First-principles data

compound, symmetry, case, method, remark, result
Ag2CeAs2, P-3m1, "(11-20) surface, 4.4 Å film", PET-OMat-S (machine-learned potential), -, surface energy 0.66 J/m2
monoclinic NbHf5C6, No. 12, "(010) surface plane, 9.8 Å thick layer", r2SCAN, -, work function 3.27 eV
rock-salt scandium monosulfide, No. 225, "(001) surface plane, 10.3 Å thick layer", PBE, -, work function 2.79 eV
rhombohedral LuCsS2, No. 166, -, PBEsol, -, volume 26.8 Å³/atom
monoclinic Al4N3P, No. 6, "V_Al^× (site 3 of 4), +1.5% biaxial strain in the (001) plane of the ordered structure, 32-atom supercell", LDA, "doubtful: the moment doesn't fit the electron count, so bands are partly filled on this k-mesh", net spin moment of the cell 0.777 μB; largest spin moment on one atom 0.119 μB
titanium dioxide (TiO2), -, "(001)-oriented slab, thickness ~14 Å, Se replacing the outermost O atoms", PBEsol, -, mean distance to the nearest neighbour 1.883 Å; height between the outermost atoms 14.11 Å; distance from a replaced site to the nearest atom of the rest of the film 2.398 Å
hexagonal ordered Sc0.5Al0.5N, No. 187, "V_Al^×, 48-atom supercell, elemental reference states", PET-OMat-S (machine-learned potential), -, formation energy 5.89 eV
Cu2Al3, P-3m1, "(10-10) surface, 14.4 Å film", r2SCAN, -, computed band gap 0.00 eV